Computed values

SrH2S2, sheet
functional: rVV10
electron affinity χ: 1.64 eV

LiNi3 in Pm-3m, #221
functional: LDA
remark: doubtful: it includes the strain energy of another functional's geometry
enthalpy of formation: 0.06 eV/atom

K6OS2 in P-3m1, #164
functional: HSE06+BSE
binding energy Eb of the lowest-energy direct exciton: 0.809 eV
lowest optically allowed excitonic transition energy: 2.256 eV

ZnCd5Se2Te4 in P3m1
functional: PET-OMat-S+D3(BJ) (machine-learned potential)
isotropic shear modulus μ (Hill approximation): 13.30 GPa
VRH Young's modulus: 36.21 GPa
elastic stiffness c11: 60.90 GPa
elastic stiffness c12: 35.86 GPa
elastic stiffness c13: 30.81 GPa
elastic stiffness c33: 75.64 GPa

chalcopyrite CuBSe2 in I-42d, #122
functional: TASK
median optical transition energy E_med: 6.020 eV

Ni6VTa in P2_1/m, #11, 2 + 2 superlattice
functional: PET-OMat-S (machine-learned potential)
enthalpy of formation: -0.29 eV/atom

In4SbAs2P in Pm, 2 + 2 superlattice
functional: r2SCAN
enthalpy of formation: -0.31 eV/atom

CdCoNdLaMg in Pmmm, #47, 1 + 1 superlattice
functional: PBEsol
DOS within ~0.4 eV of EF: 1.827 states/eV per atom
spin polarization near the Fermi level: 59.72 %
largest on-site spin moment: 3.075 μB